Simulation summary

* YSc3AlN5 (space group No. 8), neutral native N interstitial (N_i), calculated in a cell of 50 atoms: PBEsol (remark: doubtful) net spin magnetic moment per cell 0.112 μB, largest local spin magnetic moment μ_spin 0.014 μB